Calculated properties

PBEsol+D3 run on Al3Ga2InN6 [P3m1, No. 156], magnesium substituting for aluminum (MgAl) (site 1 of 3), 11.1% Mg (remark: doubtful: the moment doesn't fit the electron count, so bands are partly filled on this k-mesh) finished: total spin moment per cell = 0.749 μ_B, largest local spin magnetic moment μ_spin = 0.036 μ_B
DFT (r2SCAN) run on Se6TiZr2, neutral titanium vacancy (VTi) in a sheet, 36-atom cell (remark: doubtful: the moment doesn't fit the electron count, so bands are partly filled on this k-mesh) finished: total spin moment per cell = 1.5 μ_B, largest local spin magnetic moment μ_spin = 0.170 μ_B
DFT-PBE run on Br2NbSSe [C2/m, No. 12], phosphorus substituting for sulfur (PS), 1 in 6 finished: total spin moment per cell = 1 μ_B, largest local spin magnetic moment μ_spin = 0.472 μ_B
PBE+D3 run on Li4PbSe2I2 [P4/mmm], S substituting for I (8-fold site), 1 in 8 (remark: doubtful: the moment doesn't fit the electron count, so bands are partly filled on this k-mesh) finished: total spin moment per cell = 0.647 μ_B, largest local spin magnetic moment μ_spin = 0.029 μ_B
DFT-PBE run on InN5Sc2Y2 [I4/mmm, No. 139], carbon substituting for nitrogen (CN) (next to 5 Sc and 1 Y), 10% C (remark: doubtful) finished: total spin moment per cell = 0.395 μ_B, largest local spin magnetic moment μ_spin = 0.110 μ_B
PBE+D3(BJ) run on ordered Si2.5Ge0.5N4 [Cc, No. 9], gallium substituting for silicon (GaSi) (site 2 of 5), 1 in 10 (remark: doubtful: the moment doesn't fit the electron count, so bands are partly filled on this k-mesh) finished: total spin moment per cell = 0.500 μ_B, largest local spin magnetic moment μ_spin = 0.251 μ_B
DFT (LDA) run on O2Ti [Imma, No. 74], nitrogen substituting for oxygen (NO) (site 1 of 2), under +3% of biaxial strain in the (100) plane, 12.5% N finished: total spin moment per cell = 1 μ_B, largest local spin magnetic moment μ_spin = 0.751 μ_B
PBE0 run on YScInN3 [P3m1], Sr substituting for Sc, 1 in 4 (remark: doubtful) finished: total spin moment per cell = 0.250 μ_B, largest local spin magnetic moment μ_spin = 0.035 μ_B
DFT-PBE run on FeKSe2 [C2/c, No. 15], cadmium substituting for iron (CdFe), 1 in 8 finished: total spin moment per cell = 4.014 μ_B, largest local spin magnetic moment μ_spin = 2.849 μ_B
PBEsol+D3(BJ) run on B4S7Sr [Pmn21, No. 31], arsenic substituting for sulfur (AsS) (site 4 of 4), 7.14% As finished: total spin moment per cell = 1 μ_B, largest local spin magnetic moment μ_spin = 0.279 μ_B
DFT-PBE run on AlAs6Ga5 [P3m1, No. 156], titanium substituting for gallium (TiGa) (site 1 of 5), 1 in 15 (remark: doubtful: the moment doesn't fit the electron count, so bands are partly filled on this k-mesh) finished: total spin moment per cell = 0.780 μ_B, largest local spin magnetic moment μ_spin = 0.507 μ_B
DFT-PBE run on H2P2ZrO6, neutral P vacancy in a sheet, 33-atom cell finished: total spin moment per cell = 1 μ_B, largest local spin magnetic moment μ_spin = 0.409 μ_B
AM05 run on InO3Sc [R32, No. 155], neutral scandium vacancy (VSc), 40-atom cell finished: total spin moment per cell = 3 μ_B, largest local spin magnetic moment μ_spin = 0.380 μ_B
DFT-PBEsol run on Ga5Al3N8 [P3m1], Mn substituting for Al (site 1 of 3), 16.7% Mn (remark: doubtful: the moment doesn't fit the electron count, so bands are partly filled on this k-mesh) finished: total spin moment per cell = 3.563 μ_B, largest local spin magnetic moment μ_spin = 3.214 μ_B
PW91 run on ScAlN2 [P3m1], neutral Cu interstitial, 36-atom cell finished: total spin moment per cell = 1 μ_B, largest local spin magnetic moment μ_spin = 0.247 μ_B
DFT-PBE run on Ga4In2S5Se, cadmium substituting for gallium (CdGa) (site 1 of 4) in a sheet, 1 in 12 finished: total spin moment per cell = 1 μ_B, largest local spin magnetic moment μ_spin = 0.081 μ_B
DFT-PBE run on orthorhombic N2SiZn, bismuth substituting for silicon (BiSi), 1 in 8 finished: total spin moment per cell = 0.969 μ_B, largest local spin magnetic moment μ_spin = 0.176 μ_B
rev-vdW-DF2 run on tungstenite (S2W) [P63/mmc, No. 194], neutral tungsten on the sulfur site (WS), 24-atom cell finished: total spin moment per cell = 1.998 μ_B, largest local spin magnetic moment μ_spin = 1.290 μ_B
PBE+D3(BJ) run on ice VIII (H2O) [I41/amd, No. 141], nitrogen substituting for oxygen (NO), 6.25% N finished: total spin moment per cell = 1 μ_B, largest local spin magnetic moment μ_spin = 0.348 μ_B
PBE+D3(BJ) run on WMo3S6Se2 [P-6m2], neutral Mo vacancy (site 1 of 2), 36-atom cell (remark: doubtful: the moment doesn't fit the electron count, so bands are partly filled on this k-mesh) finished: total spin moment per cell = 0.750 μ_B, largest local spin magnetic moment μ_spin = 0.095 μ_B
DFT-PBEsol run on 8H-SZn, nitrogen substituting for sulfur (NS) (site 4 of 4), 4.17% N (remark: doubtful) finished: total spin moment per cell = 0.378 μ_B, largest local spin magnetic moment μ_spin = 0.059 μ_B
r2SCAN+rVV10 run on Al2K2O7Sb2 [P-3m1, No. 164], tin substituting for antimony (SnSb), 1 in 4 finished: total spin moment per cell = 1 μ_B, largest local spin magnetic moment μ_spin = 0.104 μ_B
DFT-PBEsol run on MnSe [R-3m, No. 166], chlorine substituting for selenium (ClSe), 1 in 14 (remark: doubtful) finished: total spin moment per cell = 0.003 μ_B, largest local spin magnetic moment μ_spin = 4.051 μ_B
RPBE run on ordered Zr0.5Ti0.5O2 [I-4m2, No. 119], neutral zirconium vacancy (VZr), under +1.6% of biaxial strain in the (001) plane, 30-atom cell finished: total spin moment per cell = 4 μ_B, largest local spin magnetic moment μ_spin = 1.266 μ_B
LAK run on FH4N Ih, sulfur substituting for nitrogen (SN), 1 in 6 (remark: doubtful) finished: total spin moment per cell = 0.333 μ_B, largest local spin magnetic moment μ_spin = 0.010 μ_B
hybrid DFT (HSE06) run on rock-salt MgS [Fm-3m], Sb substituting for S, 1 in 27 finished: total spin moment per cell = 1 μ_B, largest local spin magnetic moment μ_spin = 0.308 μ_B
LAK run on GeSi11 [Cm, No. 8], neutral silicon vacancy (VSi) (site 11 of 11), 36-atom cell (remark: doubtful: the moment doesn't fit the electron count, so bands are partly filled on this k-mesh) finished: total spin moment per cell = 0.500 μ_B, largest local spin magnetic moment μ_spin = 0.193 μ_B
DFT (r2SCAN) run on Pb2ZrTiO6 [P4mm], Bi substituting for Pb, 1 in 6 (remark: doubtful: the moment doesn't fit the electron count, so bands are partly filled on this k-mesh) finished: total spin moment per cell = 0.795 μ_B, largest local spin magnetic moment μ_spin = 0.209 μ_B
r2SCAN+rVV10 run on rhombohedral FLaO [R-3m, No. 166], neutral interstitial copper (Cu_i), 24-atom cell finished: total spin moment per cell = 1 μ_B, largest local spin magnetic moment μ_spin = 0.217 μ_B
DFT (LDA) run on InGa3SeS3 [P3m1], As substituting for Se, 1 in 4 (remark: doubtful: the moment doesn't fit the electron count, so bands are partly filled on this k-mesh) finished: total spin moment per cell = 0.526 μ_B, largest local spin magnetic moment μ_spin = 0.048 μ_B
DFT-PBE run on ordered Ta0.5Nb0.5N [Imm2, No. 44], titanium substituting for tantalum (TiTa), 1 in 9 (remark: doubtful) finished: total spin moment per cell = 0.357 μ_B, largest local spin magnetic moment μ_spin = 0.027 μ_B
DFT-PBE run on Ga3O6Sc [R3, No. 146], neutral gallium vacancy (VGa) (site 3 of 3), 40-atom cell finished: total spin moment per cell = 2.998 μ_B, largest local spin magnetic moment μ_spin = 0.414 μ_B